| compound | symmetry | case | method | theoretical lowest direct band-gap energy E_dir [eV] |
|---|---|---|---|---|
| ScAlN2 | No. 12 | +0.8% isotropic strain within the (010) plane | B3LYP | 3.330 |
| RbKS3 | Cmc21 | +3% uniaxial strain along [001], other dimensions held | PBEsol | 1.371 |
| YScN2 | No. 123 | - | r2SCAN | 0.427 |
| Lu2Ge2O5 | No. 164 | - | HSE06@PBE | 1.942 |